crystal  space group  functional  result
titanium tungsten nickel silicide TiWNi₂Si₄  No. 10  PBEsol  density of states N(E) averaged over approximately E_F ± 0.2 eV 0.464 states/eV per atom
NbMoS₂Se₂  No. 160  PBE+D3(BJ)  volumetric mass density 6.004 g/cm³; average distance from each atom to its closest neighbor 2.475 Å; cell length a 3.291 Å; cell length c 36.36 Å; average distance from the Nb site to its 6 nearest neighbors 2.515 Å